First-principles data

Pt4Rh in R-3m, #166; DFT (r2SCAN); modulus of rigidity (G) 78.5 GPa; tensile modulus 214 GPa; ν 0.36; volumetric mass density 19.5 g/cm³; bulk modulus 258 GPa; universal anisotropy 0.51
C12H26Cl4N2O2Pt in P-1, #2; r2SCAN+rVV10; modulus of rigidity (G) 4.6 GPa; tensile modulus 12.1 GPa; ν 0.31; volumetric mass density 1.97 g/cm³; bulk modulus 10.1 GPa; universal anisotropy 1.3
2H-AlAuO2; DFT (r2SCAN); modulus of rigidity (G) 77.5 GPa; tensile modulus 205 GPa; ν 0.32; volumetric mass density 9.55 g/cm³; bulk modulus 191 GPa; universal anisotropy 2.6
CuPdRhZr in Pmmm, #47; DFT (r2SCAN); modulus of rigidity (G) 82.4 GPa; tensile modulus 215 GPa; ν 0.31; volumetric mass density 10 g/cm³; bulk modulus 186 GPa; universal anisotropy 0.35
Cu3Nb2O8 in P-1; DFT (r2SCAN); modulus of rigidity (G) 53.9 GPa; tensile modulus 140 GPa; ν 0.30; volumetric mass density 5.59 g/cm³; bulk modulus 97.5 GPa; universal anisotropy 1.7
manganese gallate in I-4, #82; r2SCAN+U; modulus of rigidity (G) 30.5 GPa; tensile modulus 82.5 GPa; ν 0.35; volumetric mass density 4.52 g/cm³; bulk modulus 92.9 GPa; universal anisotropy 1.9
MnSe2Zn in R3m, #160; DFT (r2SCAN); modulus of rigidity (G) 21.1 GPa; tensile modulus 56.4 GPa; ν 0.34; volumetric mass density 4.84 g/cm³; bulk modulus 57.8 GPa; universal anisotropy 0.79 [measured: Zn0.5Mn0.5Se (alloy): bulk modulus = 55 GPa (ultrasonic); Zn0.5Mn0.5Se (alloy, wurtzite, P63mc): density = 4.7869 g/cm³ (X-ray density, X-ray diffraction)]
Cu5FePd6 in Cmmm, #65; DFT (r2SCAN); modulus of rigidity (G) 52.0 GPa; tensile modulus 142 GPa; ν 0.36; volumetric mass density 10.5 g/cm³; bulk modulus 175 GPa; universal anisotropy 5.0
AgTe4V2 in I4_1/amd, #141; r2SCAN+rVV10; modulus of rigidity (G) 10.7 GPa; tensile modulus 30.3 GPa; ν 0.41; volumetric mass density 6.37 g/cm³; bulk modulus 57.0 GPa; universal anisotropy 1.6
AsGaSeSi in P3m1, #156; r2SCAN+rVV10; modulus of rigidity (G) 21.5 GPa; tensile modulus 53.2 GPa; ν 0.24; volumetric mass density 4.39 g/cm³; bulk modulus 24.4 GPa; universal anisotropy 5.9
strontium hexagallate in P6_3mc, #186; DFT (r2SCAN); modulus of rigidity (G) 83.0 GPa; tensile modulus 217 GPa; ν 0.31; volumetric mass density 6.14 g/cm³; bulk modulus 184 GPa; universal anisotropy 0.18
CsGaH2 in Pnma, #62; DFT (r2SCAN); modulus of rigidity (G) 10.5 GPa; tensile modulus 25.8 GPa; ν 0.23; volumetric mass density 3.80 g/cm³; bulk modulus 14.8 GPa; universal anisotropy 1.2
AsHf4PSb2 in P-3m1, #164; DFT (r2SCAN); modulus of rigidity (G) 68.7 GPa; tensile modulus 174 GPa; ν 0.27; volumetric mass density 10.5 g/cm³; bulk modulus 124 GPa; universal anisotropy 1.0
CuPSe5Ti in P-1, #2; r2SCAN+rVV10; modulus of rigidity (G) 12.6 GPa; tensile modulus 32.1 GPa; ν 0.27; volumetric mass density 4.67 g/cm³; bulk modulus 20.9 GPa; universal anisotropy 3.8
CrSi4P4 in P1; DFT (r2SCAN); modulus of rigidity (G) 75.0 GPa; tensile modulus 180 GPa; ν 0.20; volumetric mass density 3.11 g/cm³; bulk modulus 99.9 GPa; universal anisotropy 0.55
BaCu2S2 in I4/mmm; DFT (r2SCAN); modulus of rigidity (G) 32.1 GPa; tensile modulus 84.0 GPa; ν 0.31; volumetric mass density 5.71 g/cm³; bulk modulus 72.6 GPa; universal anisotropy 0.55
Al2Ni5Si in Pbam, #55; DFT (r2SCAN); modulus of rigidity (G) 69.9 GPa; tensile modulus 188 GPa; ν 0.34; volumetric mass density 7.03 g/cm³; bulk modulus 198 GPa; universal anisotropy 1.4
Mn3TaTi2 in P4/mmm, #123; DFT (r2SCAN); modulus of rigidity (G) 83.6 GPa; tensile modulus 209 GPa; ν 0.25; volumetric mass density 8.78 g/cm³; bulk modulus 138 GPa; universal anisotropy 0.37
Ru2WZn in P4/mmm, #123; DFT (r2SCAN); modulus of rigidity (G) 96.8 GPa; tensile modulus 257 GPa; ν 0.33; volumetric mass density 13.3 g/cm³; bulk modulus 249 GPa; universal anisotropy 1.0
CaHfIr in P4/nmm, #129; DFT (r2SCAN); modulus of rigidity (G) 17.7 GPa; tensile modulus 49.0 GPa; ν 0.39; volumetric mass density 9.31 g/cm³; bulk modulus 69.9 GPa; universal anisotropy 1.5
KPO2NH in R-3; DFT (r2SCAN); modulus of rigidity (G) 19.5 GPa; tensile modulus 49.5 GPa; ν 0.27; volumetric mass density 2.49 g/cm³; bulk modulus 35.6 GPa; universal anisotropy 0.08
HfZr2NbZn8 in R3m; DFT (r2SCAN); modulus of rigidity (G) 78.7 GPa; tensile modulus 195 GPa; ν 0.24; volumetric mass density 8.46 g/cm³; bulk modulus 125 GPa; universal anisotropy 0.00
NTi3Zn3 in Fd-3m, #227; DFT (r2SCAN); modulus of rigidity (G) 100 GPa; tensile modulus 246 GPa; ν 0.23; volumetric mass density 6.34 g/cm³; bulk modulus 151 GPa; universal anisotropy 0.01
Ge4La2MgRh3 in P-4m2, #115; DFT (r2SCAN); modulus of rigidity (G) 40.1 GPa; tensile modulus 108 GPa; ν 0.34; volumetric mass density 7.70 g/cm³; bulk modulus 115 GPa; universal anisotropy 0.60
NbNi5Sn5Ti4 in R3m, #160; DFT (r2SCAN); modulus of rigidity (G) 76.0 GPa; tensile modulus 193 GPa; ν 0.27; volumetric mass density 7.51 g/cm³; bulk modulus 141 GPa; universal anisotropy 0.02
ZnPtIrO6 in P-31c; DFT (r2SCAN); modulus of rigidity (G) 56.6 GPa; tensile modulus 151 GPa; ν 0.33; volumetric mass density 9.18 g/cm³; bulk modulus 139 GPa; universal anisotropy 1.2
In2Se2Te in I4_1md, #109; r2SCAN+rVV10; modulus of rigidity (G) 11.5 GPa; tensile modulus 28.5 GPa; ν 0.24; volumetric mass density 5.04 g/cm³; bulk modulus 18.0 GPa; universal anisotropy 0.40
O6Re2Sb in C2/c, #15; DFT (r2SCAN); modulus of rigidity (G) 100 GPa; tensile modulus 249 GPa; ν 0.24; volumetric mass density 9.01 g/cm³; bulk modulus 156 GPa; universal anisotropy 1.3
AuLa2Si in Amm2, #38; DFT (r2SCAN); modulus of rigidity (G) 27.6 GPa; tensile modulus 72.5 GPa; ν 0.31; volumetric mass density 7.64 g/cm³; bulk modulus 63.8 GPa; universal anisotropy 0.51
YRuAl5 in P4/mmm; DFT (r2SCAN); modulus of rigidity (G) 74.0 GPa; tensile modulus 178 GPa; ν 0.21; volumetric mass density 4.26 g/cm³; bulk modulus 101 GPa; universal anisotropy 0.13
La4PdZn3 in P4/mmm, #123; DFT (r2SCAN); modulus of rigidity (G) 20.0 GPa; tensile modulus 53.5 GPa; ν 0.34; volumetric mass density 6.84 g/cm³; bulk modulus 54.3 GPa; universal anisotropy 0.26
Cu3Hf2Pt in P4mm, #99; DFT (r2SCAN); modulus of rigidity (G) 59.9 GPa; tensile modulus 160 GPa; ν 0.34; volumetric mass density 13.2 g/cm³; bulk modulus 161 GPa; universal anisotropy 1.7